First-principles data

Q: What does GW (G₀W₀@PBE) give for cubic TiO2 [Fm-3m]?
A: The calculated E_g is 2.23 eV.
When TiO2 (phase not stated) is measured, the band gap is 3.0 eV (298 K).

Task: estimate the HSE06@PBE result for ordered Cd0.25Mg0.75F2 [C2/m].
Answer: calculated E_g 7.43 eV

Task: estimate the HSE06@PBE result for Sb2O3 [Fd-3m].
Answer: calculated E_g 4.05 eV
Measurements on it find a band gap of 4.2 eV (senarmontite).

Q: What does r2SCAN give for cristobalite-like BPO4?
A: The calculated E_g is 8.28 eV.

Task: estimate the PBEsol result for Nb4TaVC2N4 [Cm] (ε = +2% along [100], all other strain components zero).
Answer: calculated E_g 0.00 eV

Q: What does LDA give for ordered VSe0.5Te1.5 [P-3m1] (in the W2SeTe3 lattice)?
A: The calculated E_g is 0.00 eV.

Q: What does LDA give for BaSrZr2O6 [P4/mmm]?
A: The calculated E_g is 3.19 eV.

Task: estimate the LDA result for AuCuNiSn [Pmn2_1].
Answer: calculated E_g 0.00 eV

Q: What does SCAN give for VN [P6_3mc]?
A: The calculated E_g is 0.00 eV.
In the lab, VN (NaCl type, Fm-3m) shows a band gap of 0 eV (a metal, no gap).

Task: estimate the HSE06 result for a two-dimensional crystal of GeSe (+2% in-plane uniaxial strain perpendicular to the shortest lattice vector, other dimensions fixed).
Answer: calculated E_g 1.37 eV

Task: estimate the PBEsol result for Sc6InN7 [R-3m] (at 6 GPa) (remark: doubtful: the gap is so narrow that the bands may be crossed or inverted).
Answer: calculated E_g 0.13 eV

Q: What does PBE give for ferroelectric orthorhombic HfO2 (+2.4% uniaxial deformation along [100])?
A: The calculated E_g is 4.54 eV.
Measurements on HfO2 (phase not stated) find a band gap of 6.0 eV (gate dielectric).